With r²SCAN+rVV10, we obtain for Au₂CaTe₂ (space group I4₁/amd) a formation energy of -0.66 eV/atom. Calculations on Mo₂CdMgSr₂Ba₂O₁₂ (space group R3̄) with r²SCAN+rVV10 yield a formation energy of -2.77 eV/atom. With r²SCANh, we obtain for VInO₄-III a formation energy of -2.29 eV/atom. With r²SCAN+U, we obtain for Ni₇Li₂O₈ (space group P3̄m1) a formation energy of -1.37 eV/atom. With r²SCAN+rVV10, we obtain for SnNbO3F (space group P21/c) a formation energy of -2.59 eV/atom. Calculations on InPt₅Si (space group P4/mmm) with r2SCAN yield a formation energy of -0.60 eV/atom. With r2SCAN, we obtain for WHf₂Lu₆C₈ (space group P3̄1m) a formation energy of -0.56 eV/atom. Calculations on Nd₁₈K₂Te₂₁ (space group P6̄2m) with r²SCAN+rVV10 yield a formation energy of -1.68 eV/atom. Calculations on Sc₂Ac₂PbS₇ (space group Cmc2₁) with r²SCAN+rVV10 yield a formation energy of -2.07 eV/atom. With r²SCAN+U, we obtain for V₆SrO₁₅ (space group P1) a formation energy of -2.51 eV/atom. Calculations on VMo6S8 (space group P1) with r2SCAN yield a formation energy of -0.84 eV/atom. With r2SCAN, we obtain for PdFe₂ (space group P6₃/mmc) a formation energy of 0.01 eV/atom. Calculations on Mo3Ga2N (space group P4132) with r2SCAN yield a formation energy of -0.18 eV/atom. Calculations on Ba3Y2Ge3O12 (space group Ia-3d) with r2SCAN yield a formation energy of -2.84 eV/atom. Calculations on AlW₄ (space group I4/m) with revTPSS yield a formation energy of 0.01 eV/atom. Calculations on HfSe₂S (space group P2₁/m) with r2SCAN yield a formation energy of -1.25 eV/atom. With r²SCAN+rVV10, we obtain for Mg(BF4)2 (space group C2/m) a formation energy of -3.32 eV/atom. Calculations on Ru₃GeSi₂ (space group Pmma) with r2SCAN yield a formation energy of -0.50 eV/atom. Calculations on CaFe₂P₂O₉H (space group Pbam) with r²SCAN+U yield a formation energy of -2.38 eV/atom. Calculations on Ru₂ThSi (space group Cmcm) with r²SCAN+rVV10 yield a formation energy of -0.73 eV/atom. Calculations on Tl₃Sb₃O₁₁ (space group R3̄) with r2SCAN yield a formation energy of -1.18 eV/atom. Calculations on Y4C5 (space group Pbam) with r²SCAN+rVV10 yield a formation energy of -0.49 eV/atom. With r2SCAN, we obtain for CuYCa₂S₄ (space group Pnma) a formation energy of -1.99 eV/atom. Calculations on Zr₂YN (space group P3̄m1) with r2SCAN yield a formation energy of -0.93 eV/atom. Calculations on Ir₂La₂O₇ (space group Cmc2₁) with r2SCAN yield a formation energy of -2.11 eV/atom. Calculations on Al₃ZnGeN₅ (space group Cm) with BEEF-vdW yield a formation energy of -0.85 eV/atom. Calculations on RhW (space group Pmma) with PBEsol yield a formation energy of -0.19 eV/atom. Calculations on Sr₂SnGe₃P₆O₂₄ (space group Cm) with PBEsol yield a formation energy of -2.27 eV/atom. With r²SCAN+rVV10, we obtain for Mg₂K₄SiAs₄ (space group I4̄2m) a formation energy of -0.68 eV/atom. Calculations on Al₁₆Cu₁₆PbTe₁₅S₁₆ (space group P1) with B3LYP yield a formation energy of -0.78 eV/atom. Calculations on GaAl4N5 (space group R3m) with r²SCAN+rVV10 yield a formation energy of -1.47 eV/atom. With r2SCAN, we obtain for Nb₃Ga₂O₈ (space group P6₃mc) a formation energy of -2.39 eV/atom.